Simulation summary

Q: What does HSE give for F6GeNa2Sn [Pm]?
A: The theoretical least direct gap is 4.82 eV.

Task: estimate the r²SCAN result for Cs4Ag2Te3 [I-4].
Answer: net magnetic moment 0.00 μB per atom

Task: estimate the r2SCAN+rVV10 result for C2CaLiN [P63mc].
Answer: volume 12.6 Å³ per atom

Q: What does an optimally tuned hybrid (PBE-based) give for PbSb2O6 [P-31m]?
A: The tuned share of exact exchange at short range is 24.6 % and the spread of the Wannier function that it's tuned on is 0.93 Å².

Task: estimate the r2SCANh result for Ba3Fe2O9Rh [R-3m].
Answer: density 6.41 g/cm³

Task: estimate the GGA-PBE result for AlHfSc [P63/mmc].
Answer: net magnetic moment 0.00 μB per atom

Task: estimate the r²SCAN result for BO3Sb [R3c].
Answer: volume 14.1 Å³ per atom

Task: estimate the r2SCAN+rVV10 result for Br6Rb2Th [P-3m1].
Answer: formation energy -2.02 eV per atom

Q: What does r2SCAN, on the structure from r2SCAN+D4 give for AsClF7Sb [P-1]?
A: The electronic permittivity in r2SCAN is 2.28.

Q: What does r2SCAN+rVV10 give for F6GdRb3 [P21/c] (remark: the magnetic order is undecided)?
A: The net magnetic moment is 0.70 μB per atom.

Q: What does r²SCAN give for hexagonal MnFeP [P-62m]?
A: The states at Fermi level is 0.262 per eV per atom.

Q: What does r²SCAN give for Ga7Ni9 [I4/mmm]?
A: The bulk modulus is 178 GPa.